DFT results

## low-density a-InGaZnO4 (ρ = 4.75 g/cm³), O atom (bonded to 4 Zn; 3.66 Å from the defect) at an O vacancy holding one H (charge -1; as H on metal; the missing O was bonded to 1 In and 3 Zn; nearest metals Zn at 1.7 Å, In at 2.0 Å, Zn at 2.3 Å, Zn at 3.1 Å and Zn at 3.2 Å)
r²SCAN results
remark: not checked against measurements; a learned potential made the glass; it may ionize in a larger cell; metals trap two of the electrons, and in HSE06 such forms are almost never as stable as charge +1; without the cell's charged background, about 0.2 eV higher per unit of positive charge; with the core hole its sign may differ
initial-state O 1s binding-energy shift (relative to its element's mean in the defect-free film): 0.18 eV
initial-state O 1s binding-energy shift (relative to the same atom without the defect): 0.16 eV

## a-SiO2 with a surface OH coverage of 4.1 per nm², bis(ethylcyclopentadienyl)ruthenium adsorbed on a full inhibitor layer of (diethylamino)trimethylsilane (bound by SiMe3(NEt2) + H* → SiC3H9* + C4H11N; 2.8 per nm²), surface cell area 1.45 nm²
transition-state theory on HSE06-D3(BJ)//r²SCAN+rVV10 results
remark: not checked against measurements; one patch of a glass that a learned potential made; the slab has a lower form; with estimated vibrations
log10 of the rate constant of molecular desorption in s⁻¹ (150 °C): 11.8

## cyclo[CCCH2CH2CH(O)CH]* → CCH2CH2CH(O)CHC* on Ru(0001)
harmonic transition-state theory on optB88-vdW//rev-vdW-DF2 results
remark: the same calculation in rev-vdW-DF2 missed its lab check on barriers
log10 of the forward rate constant in s⁻¹ (200 °C): 9.1
log10 of the forward rate constant in s⁻¹ (300 °C): 9.8
log10 of the forward rate constant in s⁻¹ (400 °C): 10.2
log10 of the backward rate constant in s⁻¹ (300 °C): 1.9